First-principles data

## C40 molybdenum disilicide, W interstitial defect, optimal growth conditions for doping, W at -0.25 eV on a chemical-potential scale where the pure element is 0
r²SCAN with HSE06 band edges results
remark: an unsure finite-size correction; not converged with the cell's size; a lower state may be missing; the guest may have taken a host atom's site; not checked against measurements
charge-state -2 formation energy (E_F at the VB maximum): 9.99 eV

## cristobalite-like germanium diselenide (I4̄2d), Be dopant on a Ge site, dopant-favourable growth limit, (Δμ_Be, Δμ_Ge) = (-1.88, -0.9) eV with respect to the elements
r²SCAN+rVV10 with HSE06 band edges + a polaron self-interaction correction results
remark: not checked against measurements
charge-state -1 formation energy (E_F at the VB maximum): 2.29 eV

## Ge₄S₃Se (P1̄), As dopant on a Ge site, ordered alloy, 2i site with mixed 2 S / 1 Se coordination, mean neighbour distance 2.47 Å, growth regime giving the lowest formation energy, As and Ge chemical potentials of -0.16 and 0 eV referenced to the elemental phases
r²SCAN+rVV10 with HSE06 band edges results
remark: not checked against measurements
charge-state +1 formation energy (E_F at the VB maximum): 0.29 eV
charge-state 0 formation energy (E_F at the VB maximum): 1.49 eV
charge-state -1 formation energy (E_F at the VB maximum): 2.31 eV
defect formation energy at mid-gap: 1.10 eV

## alpha-quartz germanium dioxide (P3₁21), Mn dopant on a Ge site, dopant-favourable growth limit, (Δμ_Mn, Δμ_Ge) = (-4.29, -3.08) eV with respect to the elements
r²SCAN with HSE06 band edges results
remark: a lower state may be missing; the defect may not keep this charge in a larger cell; an unsure finite-size correction; not checked against measurements
charge-state +3 formation energy (E_F at the VB maximum): -0.56 eV

## Ga7AlAs8 (F-43m), interstitial Fe, an ordered alloy, in the growth that favours it most, with chemical potentials relative to the elements of 0 eV for Fe
r²SCAN with HSE06 band edges results
remark: a lower state may be missing; the defect may not keep this charge in a larger cell; not checked against measurements
charge-state +3 formation energy (E_F at the VB maximum): 1.78 eV

## galena (lead sulfide), I dopant on a S site, dopant-favourable growth limit, (Δμ_I, Δμ_S) = (-1.1, -1.34) eV with respect to the elements
r²SCAN+rVV10 with HSE06 band edges results
remark: not checked against measurements
charge-state +1 formation energy (E_F at the VB maximum): 0.00 eV
defect formation energy at mid-gap: 0.40 eV

## zinc blende ZnSe, C dopant on a Zn site, chemical potentials referenced to the elemental phases
HSE06 results
remark: not checked against measurements
charge-state -2 formation energy (E_F at the VB maximum): 10.58 eV

## magnesium aluminate spinel (Fd3̄m), Ru dopant on an Al site, dopant-favourable growth limit, (Δμ_Ru, Δμ_Al) = (0, -5.72) eV with respect to the elements
r²SCAN with HSE06 band edges results
remark: an unsure finite-size correction; not checked against measurements
charge-state -3 formation energy (E_F at the VB maximum): 20.55 eV

## 2H-molybdenum ditelluride (P6₃/mmc), Co dopant on a Mo site, dopant-favourable growth limit, (Δμ_Co, Δμ_Mo) = (0, -0.3) eV with respect to the elements
r²SCAN+rVV10 with HSE06 band edges results
remark: not checked against measurements
charge-state +1 formation energy (E_F at the VB maximum): 1.49 eV
charge-state 0 formation energy (E_F at the VB maximum): 1.85 eV
charge-state -1 formation energy (E_F at the VB maximum): 2.66 eV
charge-state -2 formation energy (E_F at the VB maximum): 3.81 eV
defect formation energy at mid-gap: 1.85 eV

## MgSe₂Zn (P4̄m2), Pd dopant on a Zn site, chemically ordered alloy, growth conditions giving the lowest formation energy, Δμ(Pd) = -0.26 eV, Δμ(Zn) = -1.15 eV with respect to elemental Pd and Zn
r²SCAN+rVV10 with HSE06 band edges results
remark: an unsure finite-size correction; not checked against measurements
charge-state +3 formation energy (E_F at the VB maximum): 1.80 eV

## AlInP₂ (P4̄m2), Sc dopant on an In site, dopant-favourable growth limit, (Δμ_Sc, Δμ_In) = (-3.39, -0.76) eV with respect to the elements
r²SCAN with HSE06 band edges results
remark: the defect may not keep this charge in a larger cell; not checked against measurements
charge-state -1 formation energy (E_F at the VB maximum): 3.91 eV
charge-state -2 formation energy (E_F at the VB maximum): 6.68 eV

## ZrSiO4 (I41/amd), Er on Si's site, in the growth that favours it most, with chemical potentials relative to the elements of -8.2 eV for Er and -7.11 eV for Si
r²SCAN with HSE06 band edges + a polaron self-interaction correction results
remark: not converged with the cell's size; the guest's 4f shell is frozen; not checked against measurements
charge-state 0 formation energy (E_F at the VB maximum): 5.37 eV

## zeta-niobium pentoxide, Cu dopant on a Nb site, dopant-favourable growth limit, (Δμ_Cu, Δμ_Nb) = (-0.47, -7.36) eV with respect to the elements
r²SCAN with HSE06 band edges results
remark: not checked against measurements
charge-state -3 formation energy (E_F at the VB maximum): 9.50 eV
charge-state -4 formation energy (E_F at the VB maximum): 13.05 eV
defect formation energy at mid-gap: 3.19 eV

## rhombohedral Bi2Se3 (R-3m), Pt on Bi's site, in the growth that favours it most, with chemical potentials relative to the elements of -0.33 eV for Pt and -0.34 eV for Bi
r²SCAN+rVV10 with HSE06 band edges results
remark: not checked against measurements
charge-state +3 formation energy (E_F at the VB maximum): 1.14 eV
charge-state +1 formation energy (E_F at the VB maximum): 0.73 eV
charge-state 0 formation energy (E_F at the VB maximum): 1.52 eV
charge-state -1 formation energy (E_F at the VB maximum): 2.19 eV
defect formation energy at mid-gap: 1.14 eV

## Al₃N₄Y (Cm), Se dopant on a N site, chemically ordered alloy, host site 2a with 4-fold Al coordination, d_avg = 2.02 Å, in the growth limit that most favors the defect, μ_Se = -3.08 eV and μ_N = -2.89 eV vs. the elements
r²SCAN with HSE06 band edges results
remark: not converged with the cell's size; the host itself is unstable; the chemical potentials are unsure; not checked against measurements
charge-state -1 formation energy (E_F at the VB maximum): 5.64 eV

## tetragonal barium titanate, Mn interstitial defect, optimal growth conditions for doping, Mn at 0 eV on a chemical-potential scale where the pure element is 0
r²SCAN with HSE06 band edges results
remark: the perfect host is probably unstable at 0 K; a lower state may be missing; not checked against measurements
charge-state +3 formation energy (E_F at the VB maximum): -5.53 eV
charge-state +2 formation energy (E_F at the VB maximum): -2.77 eV
defect formation energy at mid-gap: -0.57 eV

## lead zirconate (Pbam), Pt interstitial defect, optimal growth conditions for doping, Pt at 0 eV on a chemical-potential scale where the pure element is 0
r²SCAN with HSE06 band edges results
remark: a lower state may be missing; not checked against measurements
charge-state +4 formation energy (E_F at the VB maximum): -3.38 eV
charge-state +3 formation energy (E_F at the VB maximum): -2.44 eV
charge-state +2 formation energy (E_F at the VB maximum): -1.34 eV
charge-state +1 formation energy (E_F at the VB maximum): 0.90 eV
charge-state 0 formation energy (E_F at the VB maximum): 2.51 eV
charge-state -1 formation energy (E_F at the VB maximum): 6.18 eV

## MgZn3Se4 (P-43m), Re on Zn's site, an ordered alloy, with chemical potentials relative to the elements of 0 eV for Re and 0 eV for Zn
r²SCAN with HSE06 band edges results
remark: not checked against measurements
charge-state +2 formation energy (E_F at the VB maximum): 2.33 eV
charge-state +1 formation energy (E_F at the VB maximum): 3.15 eV
charge-state -1 formation energy (E_F at the VB maximum): 7.46 eV
charge-state -2 formation energy (E_F at the VB maximum): 10.70 eV
defect formation energy at mid-gap: 4.47 eV

## cubic SrTiO3 (Pm-3m), interstitial Au, in the growth that favours it most, with chemical potentials relative to the elements of 0 eV for Au
r²SCAN with HSE06 band edges results
remark: a lower state may be missing; not checked against measurements
charge-state +3 formation energy (E_F at the VB maximum): -0.05 eV
charge-state +2 formation energy (E_F at the VB maximum): 2.10 eV
charge-state +1 formation energy (E_F at the VB maximum): 3.95 eV

## Al₃InP₄ (P4̄3m), B interstitial defect, ordered alloy, under the most favorable growth conditions for the defect, Δμ_B = -0.25 eV relative to the elemental phase
r²SCAN with HSE06 band edges results
remark: a lower state may be missing; not checked against measurements
charge-state +2 formation energy (E_F at the VB maximum): 1.99 eV
charge-state +1 formation energy (E_F at the VB maximum): 2.50 eV
charge-state 0 formation energy (E_F at the VB maximum): 4.21 eV
charge-state -1 formation energy (E_F at the VB maximum): 6.23 eV
charge-state -2 formation energy (E_F at the VB maximum): 9.10 eV
charge-state -3 formation energy (E_F at the VB maximum): 11.61 eV

## GaAlSb2 (P-4m2), Hf on Ga's site, an ordered alloy, in the growth that favours it most, with chemical potentials relative to the elements of -1.19 eV for Hf and -0.2 eV for Ga
r²SCAN+rVV10 with HSE06 band edges results
remark: not checked against measurements
charge-state +1 formation energy (E_F at the VB maximum): 1.73 eV
charge-state 0 formation energy (E_F at the VB maximum): 2.56 eV
charge-state -1 formation energy (E_F at the VB maximum): 3.97 eV
charge-state -2 formation energy (E_F at the VB maximum): 5.38 eV
defect formation energy at mid-gap: 2.28 eV

## AlGa₃P₄ (P4̄3m), Ge dopant on an Al site, chemically ordered alloy, growth conditions giving the lowest formation energy, Δμ(Ge) = 0 eV, Δμ(Al) = -1.45 eV with respect to elemental Ge and Al
r²SCAN with HSE06 band edges + a hydrogenic model with r²SCAN's band mass results
remark: not checked against measurements
charge-state 0 formation energy (E_F at the VB maximum): 1.27 eV

## ferroelectric lithium niobate (R3c), Ir dopant on a Li site, dopant-favourable growth limit, (Δμ_Ir, Δμ_Li) = (0, -3.08) eV with respect to the elements
r²SCAN with HSE06 band edges results
remark: not checked against measurements
charge-state +4 formation energy (E_F at the VB maximum): -8.87 eV
charge-state +3 formation energy (E_F at the VB maximum): -6.99 eV
charge-state +2 formation energy (E_F at the VB maximum): -4.76 eV
charge-state 0 formation energy (E_F at the VB maximum): 3.42 eV
charge-state -2 formation energy (E_F at the VB maximum): 11.25 eV
defect formation energy at mid-gap: 0.27 eV

## alpha-alumina (R3̄c), S dopant on an O site, chemical potentials referenced to the elemental phases
HSE06 results
remark: an unsure finite-size correction; not checked against measurements
charge-state +5 formation energy (E_F at the VB maximum): -2.55 eV

## stibnite antimony trisulfide (Pnma), N interstitial defect, chemical potentials referenced to the elemental phases
HSE06 results
remark: a lower state may be missing; an unsure finite-size correction; not checked against measurements
charge-state +5 formation energy (E_F at the VB maximum): 0.06 eV

## Al₂AsSb (P4̄m2), Zn dopant on an Al site, chemically ordered alloy, growth conditions giving the lowest formation energy, Δμ(Zn) = 0 eV, Δμ(Al) = -0.37 eV with respect to elemental Zn and Al
r²SCAN+rVV10 with HSE06 band edges results
remark: not checked against measurements
charge-state -1 formation energy (E_F at the VB maximum): 1.00 eV
defect formation energy at mid-gap: 0.34 eV

## Al₇BN₈ (Cm), As interstitial defect, ordered alloy, under the most favorable growth conditions for the defect, Δμ_As = 0 eV relative to the elemental phase
r²SCAN with HSE06 band edges results
remark: a lower state may be missing; not checked against measurements
charge-state +1 formation energy (E_F at the VB maximum): 2.66 eV

## ferroelectric LiTaO3 (R3c), Co on Li's site, with the pure elements as reservoirs
HSE06 results
remark: not converged with the cell's size; an unsure finite-size correction; a hybrid suits this metal reservoir poorly; not checked against measurements
charge-state +6 formation energy (E_F at the VB maximum): -5.83 eV

## A-lanthanum oxide, Pt dopant on a La site, dopant-favourable growth limit, (Δμ_Pt, Δμ_La) = (-0.49, -7.53) eV with respect to the elements
r²SCAN with HSE06 band edges results
remark: not checked against measurements
charge-state -1 formation energy (E_F at the VB maximum): 3.60 eV
charge-state -2 formation energy (E_F at the VB maximum): 7.45 eV
charge-state -3 formation energy (E_F at the VB maximum): 10.27 eV
defect formation energy at mid-gap: 0.96 eV

## HZO (P2₁), Se dopant on an O site, ordered alloy, Wyckoff position 2a, neighbors: 2 Zr + 1 Hf + 1 O, mean distance 2.21 Å, optimal growth conditions for incorporation on this site, element-referenced chemical potentials Se: -0.21 eV, O: -3.46 eV
r²SCAN with HSE06 band edges results
remark: not checked against measurements
charge-state +3 formation energy (E_F at the VB maximum): -1.49 eV
charge-state +2 formation energy (E_F at the VB maximum): -0.55 eV
charge-state +1 formation energy (E_F at the VB maximum): 1.58 eV
charge-state 0 formation energy (E_F at the VB maximum): 3.49 eV
defect formation energy at mid-gap: 3.49 eV

## cubic scandium oxide (Ia3̄), Ta interstitial defect, optimal growth conditions for doping, Ta at 0 eV on a chemical-potential scale where the pure element is 0
r²SCAN with HSE06 band edges results
remark: a lower state may be missing; an unsure finite-size correction; not checked against measurements
charge-state +5 formation energy (E_F at the VB maximum): -11.09 eV
charge-state +4 formation energy (E_F at the VB maximum): -8.55 eV
charge-state +3 formation energy (E_F at the VB maximum): -5.37 eV
defect formation energy at mid-gap: 2.83 eV

## S₃SeZn₄ (P4̄3m), N dopant on a S site, chemically ordered alloy, growth conditions giving the lowest formation energy, Δμ(N) = -1.03 eV, Δμ(S) = -1.97 eV with respect to elemental N and S
r²SCAN with HSE06 band edges results
remark: not converged with the cell's size; not checked against measurements
charge-state 0 formation energy (E_F at the VB maximum): 2.86 eV